1. Co3FeGa4 (P4/mmm): DFT (r2SCAN) atomic volume 11.9 Å³/atom
2. stannic pyrophosphate (SnP2O7) (P212121): DFT (r2SCAN) electron band mass 0.54 m_e
3. Ba2Sn (Fm-3m): DFT (r2SCAN) magnetic moment per atom 0.00 μB/atom
4. YCuZnAs2 (P3m1): hybrid DFT (HSE06) atomic volume 19.7 Å³/atom